Calculated properties

Task: estimate the RPBE-D3//r²SCAN+rVV10 result for PhSH adsorbed on Si0.5Ge0.5(100)-(2×1), with one H on each dimer atom (not dissociated, surface concentration 0.82E14 cm-2) (remark: not checked against measurements; one random arrangement of the alloy).
Answer: binding energy to the surface (negative if bound) -0.43 eV

Task: estimate the r²SCAN+rVV10//rev-vdW-DF2 result for Cu(acac)2(ads) on Cu(111) (acac: acetylacetonate) (remark: the same calculation in rev-vdW-DF2 missed its lab check).
Answer: ΔE_ads (negative for stable adsorption) -2.00 eV and formation energy relative to Cu(s), CH4(g), H2O(g) and H2(g) 11.08 eV

Task: estimate the RPBE-D3//r²SCAN+rVV10 result for Ti(OMe)4 adsorbed on bare Si(100), with buckled dimers (p(2×2)) (not dissociated, surface concentration 0.85E14 cm-2) (remark: the same calculation in r2SCAN+rVV10 missed its lab check; counts from the monomer, though the vapour can be largely dimers).
Answer: binding energy to the surface (negative if bound) -2.04 eV

Q: What does r²SCAN+rVV10 give for Si2Cl6 adsorbed on a free monolayer of MoS2 (coverage 0.72 per nm², intact) (remark: not checked against measurements)?
A: The binding energy to the surface (negative if bound) is -0.47 eV.